Computed values

When one F atom replacing one O atom in amorphous In-Ga oxide (In:Ga atomic ratio 1:5) (at an O site originally bonded to Ga at 1.84 Å, Ga at 1.90 Å, Ga at 1.98 Å) is calculated with DD-PBE0 (remark: a learned potential made the glass; not checked against measurements; one site in one model), the reaction energy ΔE for V_O (charge +2) + ½F2 → filled site (charge +1) with EF at the conduction band minimum (negative if favourable) is -4.22 eV.
We ran DFT (r2SCAN) on Cl on O's site in amorphous Ga-Zn oxide (Ga:Zn = 1:2) (mean over sites) (remark: a learned potential made the glass; not checked against measurements) and found that its reaction energy ΔE for V_O (charge 0) + ½Cl2 → filled site (charge +1) with EF at the conduction band minimum (negative if favourable) is -2.20 eV and its reaction energy ΔE for V_O (charge +2) + ½Cl2 → filled site (charge +1) with EF at the conduction band minimum (negative if favourable) is -2.53 eV.
When one Cl atom replacing one O atom in amorphous Ga-Zn oxide (Ga:Zn atomic ratio 2:1) (at an O site originally bonded to Ga at 1.82 Å, Ga at 1.84 Å, Zn at 1.95 Å) is calculated with hybrid DFT (HSE06) (remark: a learned potential made the glass; not checked against measurements; one site in one model), the reaction energy ΔE for V_O (charge 0) + ½Cl2 → filled site (charge +1) with EF at the conduction band minimum (negative if favourable) is -1.07 eV and the reaction energy ΔE for V_O (charge +2) + ½Cl2 → filled site (charge +1) with EF at the conduction band minimum (negative if favourable) is -2.24 eV.